DFT results

formula  space group  functional  ΔE_mix vs. R-3c La2O3 and R-3c Sc2O3 [meV atom⁻¹]
ScLa3O6  R3  HSE06  26.81